Calculated properties

According to HSE06, BaTbCuSeS2 (#62) has a formation energy from the elements of -1.90 eV atom⁻¹.
According to r²SCAN, MoB2O6 (#2) has a formation energy from the elements of -2.30 eV atom⁻¹.
At the r²SCAN level, zirconium ruthenium antimonide (Zr2RuSb2) (#216) shows a formation energy from the elements of -0.71 eV atom⁻¹.
At the r²SCAN level, scandium hafnium nitride (Sc6Hf2N7) (#212) shows a formation energy from the elements of -2.03 eV atom⁻¹.
According to r2SCAN+rVV10, lead terbium iodide (PbTb2I2) (#164) has a formation energy from the elements of -1.26 eV atom⁻¹.
At the r²SCAN level, intermetallic Pt3Ag2 (#63) shows a formation energy from the elements of -0.03 eV atom⁻¹.
At the r²SCAN level, intermetallic Ag3Hg2In (#164) shows a formation energy from the elements of 0.02 eV atom⁻¹.
At the r²SCAN level, MgHf8N8Cl8 (R-3) shows a formation energy from the elements of -1.79 eV atom⁻¹.